Simulation summary

Ba4Bi3FeO12 in Im-3m by r2SCAN+U -> shear modulus 72.9 GPa, Young's modulus 184 GPa, Poisson ratio 0.26, density 7.67 g/cm³, hydrostatic bulk modulus 129 GPa, universal anisotropy index 0.01
CsClF4 in I4/mcm by DFT-r2SCAN -> electron density of states mass 2.1 m_e, effective density of conduction states at 300 K 7.4e+19 per cm³, distance to the next conduction band 0.16 eV, hole mass 14 m_e, hole density of states mass 19 m_e, effective density of valence states at 300 K 2.1e+21 per cm³